Crystal & Symmetry & System & Method & Remark & Result \\
\hline
ordered Sr₀.₅Ca₀.₅CuO₂ & I4/mmm, No. 139 & Cu(Sr)× defect, 32-atom cell & PBE & - & mean outward NN displacement Δr around the defect -0.076 Å; max. displacement of host atoms 0.181 Å \\
CrFeTe₂(010) surface & Imm2, No. 44 & 5.7 Å film & LDA & - & N(E) within ~0.2 eV of EF 0.862 states/eV per atom; spin polarization ratio near the Fermi energy -12.21 %; maximum site-projected spin moment 3.720 μB \\
Sn₃SeTe₂ & P3̄m1, No. 164 & - & PET-OMat-S (machine-learned potential) & - & ΔHf -0.34 eV per atom \\
Pt₂B & P6₃/mmc, No. 194 & - & PBE & - & ΔHf -0.17 eV per atom \\
ordered Ga₀.₇₅Al₀.₂₅N & P4̄3m, No. 215 & Hᵢ× defect, 32-atom cell, from the pure elements & PBE+D3(BJ) & doubtful: it includes the strain energy of another functional's geometry & ΔEf 3.10 eV \\
rhombohedral BiAlO3 & R3c & - & MACE-MPA-0 (machine-learned potential) & - & volume 11.6 Å³/atom \\
Fe & Fm3̄m, No. 225 & Hᵢ× defect, 27-atom cell, from the pure elements & SevenNet-0 (machine-learned potential) & - & ΔEf 0.54 eV \\
B1 ScN(001) surface & - & 11.2 Å film & PBEsol & - & surface formation energy 1.35 J/m2 \\